Simulation summary

According to r²SCAN, a neutral Nb-on-Y antisite in YNbSn (P4/nmm) (24-atom cell) has an average nearest-neighbor outward relaxation at the defect site of -0.037 angstrom and a maximum host-atom displacement of 0.056 angstrom.
At the r²SCAN level, a neutral P-on-Cu antisite in LiYbCu2P2 (P-3m1) (24-atom cell) shows an average nearest-neighbor outward relaxation at the defect site of -0.050 angstrom and a maximum host-atom displacement of 0.226 angstrom.
According to r²SCAN, the v_{Al}⁰ defect in ordered In₀.₅Al₀.₅P₀.₅Sb₀.₅ (Pmc2₁, no. 26) (32-atom simulation cell) has an average nearest-neighbor outward relaxation at the defect site of -0.191 angstrom and a maximum host-atom displacement of 0.435 angstrom.
According to r²SCAN, the v_{Se}⁰ defect (5-fold site) in dipotassium pentaselenide (K₂Se₅) (C2/m, no. 12) (28-atom simulation cell) has an average nearest-neighbor outward relaxation at the defect site of -0.138 angstrom and a maximum host-atom displacement of 0.578 angstrom.